At the r2SCAN+U level, VMo3O6 (space group Pc) shows a formation energy of -2.06 eV/atom.
At the GGA-PBE level, cobalt sulfarsenide (space group P2$_{1}$3) shows a magnetic moment of 0.00 μB/atom.